Simulation summary

## RbAgZnSe2 (Cmme, No. 67)
r2SCAN+rVV10 results
E_hull: 28 meV/atom
cohesive energy: 3.04 eV/atom
ρ: 5.13 g cm⁻³

## Sr2Pt3AgIn4 (P-4m2, No. 115)
r2SCAN results
volume-normalized absorption cross section of a small nanosphere in water (400–700 nm): 30 μm²/μm³
volume-normalized absorption cross section of a small nanosphere in water (700–1350 nm): 5.2 μm²/μm³

## YP5 (P21/m, No. 11)
r2SCAN results
m* of holes at 14° from the a-axis: 0.55 m0
b-axis hole mass mh,b: 0.72 m0
m* of holes at 14° from the normal to (001): 1.5 m0

## Chevrel-phase YMo6S8 (R-3)
r2SCAN results
occupation n_4d per Y atom: 1.7
occupation n_4d per Mo atom: 5.2
occupied Mo 4d band center relative to the Fermi level: -2.64 eV
occupation n_3p per S atom: 4.5
occupied S 3p band center relative to the Fermi level: -3.95 eV